DFT results

At the DFT (PBEsol) level, NbWMo2Ge8 (Pmmm) (+2% uniaxial strain along [100], other dimensions held) shows a mean NN distance of 2.695 Å, a distance from molybdenum to the closest atom in its first coordination shell of 2.709 Å and a maximum distance from Mo to its first-shell neighbors of 2.775 Å. At the DFT (PBE) level, trigonal ZrWSe2Te2 (No. 156) (constrained to the WMoSe2Te2 lattice) shows a density of states N(E) averaged over approximately E_F ± 0.2 eV of 0.482 states/eV per atom. At the MACE-MPA-0 (machine-learned potential) level, tetragonal ZrGeO4 (No. 125) shows a bulk modulus B_0 of 219 GPa. Experiment gives ZrGeO4 (I41/a) a bulk modulus of 238 GPa. At the DFT (PBE) level, tetragonal Cr4ScAs2 (No. 136) shows an E_f of -0.27 eV per atom.